We ran r2SCAN+rVV10 on V_O near the a-SiO<sub>2</sub>/a-InGaZnO<sub>4</sub> interface (5.9 Å into the amorphous SiO2 from interface 2, total charge 0, reaction: Si-Si + a free H atom → Si• + H-Si, or a bridge of H) (remark: one path at one site in one model; the start is hardly a minimum; not checked against measurements) and found that its energy of the initial state relative to the neutral site alone and a free H atom is -0.16 eV.